Within HSE06 hybrid DFT, In2Al5As7 in Cm is found to have a calculated width of the largest electronic gap close to EF of 1.960 eV and a calculated energy of the lowest unoccupied state relative to the highest occupied state of 1.960 eV.
Within HISS, the point defect Ru_{Sb} (3-fold site) in Sb2AsS2 in C2/m (1 in 12) (remark: doubtful) is found to have a calculated width of the largest electronic gap close to EF of 0.773 eV.
Within HSE06 hybrid DFT, the point defect Al_{In} in bismuth indate in Pnma (1 in 8) is found to have a calculated width of the largest electronic gap close to EF of 3.835 eV and a calculated energy of the lowest unoccupied state relative to the highest occupied state of 3.835 eV.
Within SCAN+rVV10, the neutral point defect V_{Al} in LaAlTa2O8 in Cm (48-atom cell) is found to have a calculated width of the largest electronic gap close to EF of 2.814 eV and a calculated energy of the lowest unoccupied state relative to the highest occupied state of 1.071 eV.